1. ordered W0.5Mo0.5 in #40, uniaxially strained by +2.4% along [010], zero transverse strain: r2SCAN meta-GGA average nearest-neighbour interatomic distance 2.613 Å, d_min(W–first shell) 2.556 Å, d_max from W to its first coordination shell 3.153 Å